DFT results

| Compound | Symmetry | Functional | Isotropic aggregate VS [km/s] | Debye temperature derived from elastic moduli [K] |
|---|---|---|---|---|
| Mg2HgZnTe2S2 | Fmm2 | MACE-MPA-0 (machine-learned potential) | 1.863 | 203.1 |
| LaYPd2O5 | Pm | DFT-PBEsol | 2.654 | 377.8 |
| WVTiC3 | P-6 | DFT-HSE06 | 4.539 | 693.8 |
| La2SnSi3Sb2 | Fmmm | DFT-PBEsol | 2.302 | 268.8 |